optB88-vdW//r2SCAN+rVV10 gives the reaction O-H* + MoCl5 → O-MoCl4* + HCl at a full inhibitor layer of (dimethylamino)trimethylsilane (bound by SiMe3(NMe2) + H* → SiC3H9* + C2H7N; 0.7 per nm²) on methylated a-SiO2 (SiOCH model) with 2.8 Si-CH3 and 1.4 OH per nm² (surface cell area 1.45 nm²) (remark: not checked against measurements; one patch of a glass that a learned potential made; the slab may have a lower form) a transition-state energy referenced to the reactants at infinite separation of 1.44 eV, an activation barrier relative to the adsorbed state of 2.18 eV, a transition-state energy difference between the inhibited and uninhibited surfaces (inhibited − uninhibited, each at its best site) of 1.70 eV, a reaction energy from the separated reactants to the adsorbed products of 0.53 eV and a reaction energy from the separated reactants to the separated products of 0.84 eV.